First-principles data

[r2SCAN+rVV10] Sn₂AsSe (space group #166): number of electrons in occupied 5s states per Sn atom = 1.7, mean energy of the filled tin 5s states measured from the Fermi level = -6.31 eV, number of electrons in occupied 5p states per Sn atom = 1.9, number of electrons in occupied 4s states per As atom = 1.6, mean energy of the filled arsenic 4s states measured from the Fermi level = -10.86 eV, number of electrons in occupied 4p states per As atom = 3.7
[r2SCAN] RaMgGe (space group #129): number of electrons in occupied 4s states per Ge atom = 1.8, mean energy of the filled germanium 4s states measured from the Fermi level = -7.94 eV, number of electrons in occupied 4p states per Ge atom = 4.4, mean energy of the filled germanium 4p states measured from the Fermi level = -1.73 eV